Calculated properties

compound	symmetry	theory	remark	result
MgO10V5	P1, #1	r2SCAN+U	without scattering by spins	BTE-calculated LTC along the a axis at 300 K using r2SCAN+U 3.23 W/(m·K); κ_lat,b (300 K, BTE, r²SCAN+U) 2.59 W/(m·K); c-axis lattice thermal conductivity at 300 K from the Boltzmann transport equation with r2SCAN+U 3.90 W/(m·K); largest eigenvalue of κ_lat (r2SCAN+U, phonon BTE, T = 300 K) 4.12 W/(m·K); average lattice thermal conductivity of the isotopically pure crystal at 300 K (BTE, r2SCAN+U) 3.49 W/(m·K)
O5SiV2	Fddd, #70	r2SCAN+U	without scattering by spins	BTE-calculated LTC along the a axis at 300 K using r2SCAN+U 17.00 W/(m·K); κ_lat,b (300 K, BTE, r²SCAN+U) 15.84 W/(m·K); c-axis lattice thermal conductivity at 300 K from the Boltzmann transport equation with r2SCAN+U 6.85 W/(m·K); largest eigenvalue of κ_lat (r2SCAN+U, phonon BTE, T = 300 K) 17.00 W/(m·K); average lattice thermal conductivity of the isotopically pure crystal at 300 K (BTE, r2SCAN+U) 13.24 W/(m·K)
GeNiO3	R-3, #148	r2SCAN+U	without scattering by spins	BTE-calculated LTC along the a axis at 300 K using r2SCAN+U 18.88 W/(m·K); κ_lat,b (300 K, BTE, r²SCAN+U) 18.88 W/(m·K); c-axis lattice thermal conductivity at 300 K from the Boltzmann transport equation with r2SCAN+U 16.77 W/(m·K); largest eigenvalue of κ_lat (r2SCAN+U, phonon BTE, T = 300 K) 18.88 W/(m·K); average lattice thermal conductivity of the isotopically pure crystal at 300 K (BTE, r2SCAN+U) 18.61 W/(m·K)
Ba2Cu2O5	Pna2_1, #33	r2SCAN+U	-	BTE-calculated LTC along the a axis at 300 K using r2SCAN+U 2.10 W/(m·K); κ_lat,b (300 K, BTE, r²SCAN+U) 2.58 W/(m·K); c-axis lattice thermal conductivity at 300 K from the Boltzmann transport equation with r2SCAN+U 2.28 W/(m·K); largest eigenvalue of κ_lat (r2SCAN+U, phonon BTE, T = 300 K) 2.58 W/(m·K); MFP above which phonons contribute half of κL at 300 K from the Boltzmann transport equation with r²SCAN+U 37.3 nm; average lattice thermal conductivity of the isotopically pure crystal at 300 K (BTE, r2SCAN+U) 2.34 W/(m·K)
MnSeO3	Pnma	r2SCAN+U	without scattering by spins	BTE-calculated LTC along the a axis at 300 K using r2SCAN+U 3.46 W/(m·K); κ_lat,b (300 K, BTE, r²SCAN+U) 3.67 W/(m·K); c-axis lattice thermal conductivity at 300 K from the Boltzmann transport equation with r2SCAN+U 3.58 W/(m·K); largest eigenvalue of κ_lat (r2SCAN+U, phonon BTE, T = 300 K) 3.67 W/(m·K); average lattice thermal conductivity of the isotopically pure crystal at 300 K (BTE, r2SCAN+U) 3.60 W/(m·K)
AlLi2Ni3O6	C2, #5	r2SCAN+U	without scattering by spins	BTE-calculated LTC along the a axis at 300 K using r2SCAN+U 11.27 W/(m·K); κ_lat,b (300 K, BTE, r²SCAN+U) 11.09 W/(m·K); c-axis lattice thermal conductivity at 300 K from the Boltzmann transport equation with r2SCAN+U 9.52 W/(m·K); largest eigenvalue of κ_lat (r2SCAN+U, phonon BTE, T = 300 K) 11.27 W/(m·K); average lattice thermal conductivity of the isotopically pure crystal at 300 K (BTE, r2SCAN+U) 10.69 W/(m·K)
CrMoO4	C2/m, #12	r2SCAN+U	without scattering by spins	BTE-calculated LTC along the a axis at 300 K using r2SCAN+U 12.27 W/(m·K); κ_lat,b (300 K, BTE, r²SCAN+U) 22.55 W/(m·K); c-axis lattice thermal conductivity at 300 K from the Boltzmann transport equation with r2SCAN+U 19.39 W/(m·K); largest eigenvalue of κ_lat (r2SCAN+U, phonon BTE, T = 300 K) 22.55 W/(m·K); average lattice thermal conductivity of the isotopically pure crystal at 300 K (BTE, r2SCAN+U) 18.48 W/(m·K)
SrCaCr(PO4)2	P-1	r2SCAN+U	without scattering by spins	BTE-calculated LTC along the a axis at 300 K using r2SCAN+U 1.98 W/(m·K); κ_lat,b (300 K, BTE, r²SCAN+U) 1.98 W/(m·K); c-axis lattice thermal conductivity at 300 K from the Boltzmann transport equation with r2SCAN+U 2.08 W/(m·K); largest eigenvalue of κ_lat (r2SCAN+U, phonon BTE, T = 300 K) 2.43 W/(m·K); average lattice thermal conductivity of the isotopically pure crystal at 300 K (BTE, r2SCAN+U) 2.05 W/(m·K)
LiO10V4	P1, #1	r2SCAN+U	without scattering by spins	BTE-calculated LTC along the a axis at 300 K using r2SCAN+U 1.71 W/(m·K); κ_lat,b (300 K, BTE, r²SCAN+U) 2.27 W/(m·K); c-axis lattice thermal conductivity at 300 K from the Boltzmann transport equation with r2SCAN+U 1.24 W/(m·K); largest eigenvalue of κ_lat (r2SCAN+U, phonon BTE, T = 300 K) 2.28 W/(m·K); average lattice thermal conductivity of the isotopically pure crystal at 300 K (BTE, r2SCAN+U) 1.58 W/(m·K)
Mg2MnO6W	R3, #146	r2SCAN+U	without scattering by spins	BTE-calculated LTC along the a axis at 300 K using r2SCAN+U 6.09 W/(m·K); κ_lat,b (300 K, BTE, r²SCAN+U) 6.09 W/(m·K); c-axis lattice thermal conductivity at 300 K from the Boltzmann transport equation with r2SCAN+U 5.90 W/(m·K); largest eigenvalue of κ_lat (r2SCAN+U, phonon BTE, T = 300 K) 6.09 W/(m·K); average lattice thermal conductivity of the isotopically pure crystal at 300 K (BTE, r2SCAN+U) 6.06 W/(m·K)
MgO6Ta2	Pc, #7	r2SCAN+U	-	BTE-calculated LTC along the a axis at 300 K using r2SCAN+U 5.12 W/(m·K); κ_lat,b (300 K, BTE, r²SCAN+U) 7.08 W/(m·K); c-axis lattice thermal conductivity at 300 K from the Boltzmann transport equation with r2SCAN+U 8.54 W/(m·K); largest eigenvalue of κ_lat (r2SCAN+U, phonon BTE, T = 300 K) 8.57 W/(m·K); MFP above which phonons contribute half of κL at 300 K from the Boltzmann transport equation with r²SCAN+U 43.9 nm; average lattice thermal conductivity of the isotopically pure crystal at 300 K (BTE, r2SCAN+U) 6.90 W/(m·K)
Co3Fe8O16Zn	P-4m2, #115	r2SCAN+U	without scattering by spins	BTE-calculated LTC along the a axis at 300 K using r2SCAN+U 20.35 W/(m·K); κ_lat,b (300 K, BTE, r²SCAN+U) 20.35 W/(m·K); c-axis lattice thermal conductivity at 300 K from the Boltzmann transport equation with r2SCAN+U 21.62 W/(m·K); largest eigenvalue of κ_lat (r2SCAN+U, phonon BTE, T = 300 K) 21.62 W/(m·K); average lattice thermal conductivity of the isotopically pure crystal at 300 K (BTE, r2SCAN+U) 20.91 W/(m·K)
ilmenite-type O3TiZn	R-3, #148	r2SCAN+U+rVV10	-	BTE-calculated LTC along the a axis at 300 K using r2SCAN+U 7.45 W/(m·K); κ_lat,b (300 K, BTE, r²SCAN+U) 7.45 W/(m·K); c-axis lattice thermal conductivity at 300 K from the Boltzmann transport equation with r2SCAN+U 6.21 W/(m·K); Γ_4ph/Γ_total of heat-carrying phonons at 300 K (r2SCAN+U, BTE) 11.2 %; MFP above which phonons contribute half of κL at 300 K from the Boltzmann transport equation with r²SCAN+U 41.4 nm; average lattice thermal conductivity of the isotopically pure crystal at 300 K (BTE, r2SCAN+U) 7.11 W/(m·K)
Ba2Cu2O10PtSrY2	C2/m, #12	r2SCAN+U	without scattering by spins	BTE-calculated LTC along the a axis at 300 K using r2SCAN+U 3.71 W/(m·K); κ_lat,b (300 K, BTE, r²SCAN+U) 4.40 W/(m·K); c-axis lattice thermal conductivity at 300 K from the Boltzmann transport equation with r2SCAN+U 3.80 W/(m·K); largest eigenvalue of κ_lat (r2SCAN+U, phonon BTE, T = 300 K) 4.40 W/(m·K); average lattice thermal conductivity of the isotopically pure crystal at 300 K (BTE, r2SCAN+U) 3.87 W/(m·K)
LiNi2O4	Imma, #74	r2SCAN+U	without scattering by spins	BTE-calculated LTC along the a axis at 300 K using r2SCAN+U 23.11 W/(m·K); κ_lat,b (300 K, BTE, r²SCAN+U) 29.14 W/(m·K); c-axis lattice thermal conductivity at 300 K from the Boltzmann transport equation with r2SCAN+U 23.03 W/(m·K); largest eigenvalue of κ_lat (r2SCAN+U, phonon BTE, T = 300 K) 29.14 W/(m·K); average lattice thermal conductivity of the isotopically pure crystal at 300 K (BTE, r2SCAN+U) 25.82 W/(m·K)
Lu2NiMnO6	P21/c	r2SCAN+U	without scattering by spins	BTE-calculated LTC along the a axis at 300 K using r2SCAN+U 6.45 W/(m·K); κ_lat,b (300 K, BTE, r²SCAN+U) 6.79 W/(m·K); c-axis lattice thermal conductivity at 300 K from the Boltzmann transport equation with r2SCAN+U 6.01 W/(m·K); largest eigenvalue of κ_lat (r2SCAN+U, phonon BTE, T = 300 K) 6.79 W/(m·K); average lattice thermal conductivity of the isotopically pure crystal at 300 K (BTE, r2SCAN+U) 6.45 W/(m·K)